DFT results

compound	symmetry	system	functional	remark	result
lanthanum nickel zinc antimonide (La2Ni3ZnSb4)	P-4m2, no. 115	-0.5% uniaxial strain parallel to [110]	DFT (PBEsol)	-	energy relative to the unstrained cell 0.205 meV/atom; uniaxial stress, positive in tension -0.379 GPa
Fe5Co4Ni	P4/m	+4.5% shear strain between [100] and [001]	MEAM (force field)	-	energy relative to the unstrained cell 11.26 meV/atom; shear stress 6.893 GPa
Nb3Au intermetallic	Pm-3n, no. 223	-0.75% uniaxial strain parallel to [001]	PET-OMat-S (machine-learned potential)	-	energy relative to the unstrained cell 0.601 meV/atom; uniaxial stress, positive in tension -1.444 GPa
Ti3Co3GeSi2	P-6	-1.5% uniaxial strain along [0001]	SevenNet-0 (machine-learned potential)	-	energy relative to the unstrained cell 0.946 meV/atom; uniaxial stress, positive in tension -1.459 GPa
ordered CaNiSi0.75Ge0.25	R3, no. 146	+4.5% biaxial (0001) strain at constant perpendicular cell length	SevenNet-0 (machine-learned potential)	-	energy relative to the unstrained cell 32.90 meV/atom; mean in-plane stress, positive in tension 5.461 GPa
ordered Mg0.75Zn0.25O	Pmmm, no. 47	+2% biaxial (100) strain at constant perpendicular cell length	PET-OMat-S+D3(BJ) (machine-learned potential)	-	energy relative to the unstrained cell 9.353 meV/atom; mean in-plane stress, positive in tension 7.478 GPa
Pb3SnSe2Te2	P4/mmm, no. 123	-1.5% uniaxial strain parallel to [110]	DFT (PBEsol)	-	energy relative to the unstrained cell 3.102 meV/atom; uniaxial stress, positive in tension -2.219 GPa
N-Nb2O5	-	under biaxial strain of -1.5% in the (100) plane	r2SCAN meta-GGA	-	energy relative to the unstrained cell 5.121 meV/atom; mean in-plane stress, positive in tension -3.863 GPa
C2H6Cd	P2_1/c, no. 14	sheared by +4.5% between the [010] and [100] axes	r2SCAN+D3(BJ)	-	energy relative to the unstrained cell 0.336 meV/atom; shear stress 0.255 GPa
δ-WC	-	+1.5% uniaxial strain parallel to [11-20]	PET-OMat-S (machine-learned potential)	-	energy relative to the unstrained cell 4.364 meV/atom; uniaxial stress, positive in tension 8.746 GPa
CSi4	Imm2, no. 44	under biaxial strain of +4.5% in the (001) plane	r2SCAN meta-GGA	doubtful	energy relative to the unstrained cell 43.49 meV/atom
ordered Cu2HgSn0.5Ge0.5Se4	Amm2, no. 38	sheared by +1.5% between the [010] and [100] axes	MACE-MPA-0 (machine-learned potential)	-	energy relative to the unstrained cell 0.162 meV/atom; shear stress 0.140 GPa
chromium carbide (Cr2C)	Fddd, no. 70	under biaxial strain of -4.5% in the (001) plane	r2SCAN meta-GGA	doubtful	energy relative to the unstrained cell 81.93 meV/atom
In2Al5Sb6As	R3m	-4.5% biaxial strain in the (0001) plane, other dimensions held	r2SCAN meta-GGA	doubtful: two programs disagree under PBEsol	energy relative to the unstrained cell 55.23 meV/atom
lithium magnesium bromide (Li2MgBr4)	Cmmm, no. 65	+1.6% uniaxial strain parallel to [010]	DFT-LDA	-	energy relative to the unstrained cell 0.601 meV/atom; uniaxial stress, positive in tension 0.592 GPa
Ta7Pt6	R-3m	-1.5% uniaxial strain along [11-20]	MACE-MPA-0 (machine-learned potential)	-	energy relative to the unstrained cell 3.393 meV/atom; uniaxial stress, positive in tension -4.429 GPa
ordered Cs0.25Rb0.25K0.5SrBi	I4mm, no. 107	under biaxial strain of +0.8% in the (001) plane	PET-OMAD-S+D3(BJ) (machine-learned potential)	-	energy relative to the unstrained cell 0.375 meV/atom; mean in-plane stress, positive in tension 0.169 GPa
SrPb4Se4S	Immm, no. 71	-3% biaxial (100) strain at constant perpendicular cell length	PET-MAD-S 1.6 (machine-learned potential)	-	energy relative to the unstrained cell 20.63 meV/atom; mean in-plane stress, positive in tension -4.067 GPa
hexagonal-diamond Ge	-	sheared by +1.5% between the [0001] and [1-100] axes	Tersoff (force field)	-	energy relative to the unstrained cell 0.852 meV/atom; shear stress 0.803 GPa
lithium barium bismuth oxide (LiBa4Bi3O12)	Im-3m, no. 229	+2% uniaxial strain parallel to [111]	MACE-MPA-0 (machine-learned potential)	-	energy relative to the unstrained cell 2.333 meV/atom; uniaxial stress, positive in tension 2.308 GPa
21R-SiC	R3m, no. 160	sheared by +4.5% between the [1-100] and [11-20] axes	Tersoff (force field)	-	energy relative to the unstrained cell 11.81 meV/atom; shear stress 8.092 GPa
stannite Cu2CdSnS4	-	-0.5% uniaxial strain parallel to [110]	DFT (PBEsol)	-	energy relative to the unstrained cell 0.146 meV/atom; uniaxial stress, positive in tension -0.377 GPa
In2Al4PSb5	Cm, no. 8	-3.6% biaxial (001) strain at constant perpendicular cell length	r2SCAN meta-GGA	doubtful: two programs disagree under PBEsol	energy relative to the unstrained cell 35.42 meV/atom
TiCr2 intermetallic	Fd-3m, no. 227	uniaxial ε_[111] = +2.4%, ε⊥ = 0	DFT (PBEsol)	-	energy relative to the unstrained cell 7.115 meV/atom; uniaxial stress, positive in tension 7.479 GPa
lanthanum copper oxide (LaCuO3)	R-3c, no. 167	-1% uniaxial strain parallel to [11-20]	PET-MAD-S 1.6 (machine-learned potential)	-	energy relative to the unstrained cell 0.571 meV/atom; uniaxial stress, positive in tension -1.563 GPa
CoPd5 intermetallic	R32, no. 155	-3% biaxial (0001) strain at constant perpendicular cell length	MEAM (force field)	-	energy relative to the unstrained cell 49.67 meV/atom; mean in-plane stress, positive in tension -21.09 GPa
Cu2HgZrS2Te2	C2, no. 5	-0.75% uniaxial strain parallel to [001]	r2SCAN meta-GGA	-	energy relative to the unstrained cell 0.144 meV/atom; uniaxial stress, positive in tension -0.190 GPa
MnPt2Co3 intermetallic	C2/m, no. 12	+0.75% uniaxial strain parallel to [010]	PET-OMat-S (machine-learned potential)	-	energy relative to the unstrained cell 0.441 meV/atom; uniaxial stress, positive in tension 1.457 GPa
TaMnNi5Rh	Pmmm	-1.6% uniaxial strain along [010]	PET-OMat-S (machine-learned potential)	-	energy relative to the unstrained cell 2.665 meV/atom; uniaxial stress, positive in tension -4.480 GPa
NbMo3Se6Te2	P3m1, no. 156	under biaxial strain of +1.6% in the (0001) plane	r2SCAN+D3(BJ)	-	energy relative to the unstrained cell 6.604 meV/atom; mean in-plane stress, positive in tension 3.016 GPa
RuAl2 intermetallic	I4/mmm, no. 139	uniaxial ε_[001] = +1%, ε⊥ = 0	MACE-MPA-0 (machine-learned potential)	-	energy relative to the unstrained cell 1.345 meV/atom; uniaxial stress, positive in tension 3.079 GPa
TiNbMoAl2 intermetallic	P-1, no. 2	+1% uniaxial strain parallel to [001]	PET-OMAD-S (machine-learned potential)	-	energy relative to the unstrained cell 0.671 meV/atom; uniaxial stress, positive in tension 1.368 GPa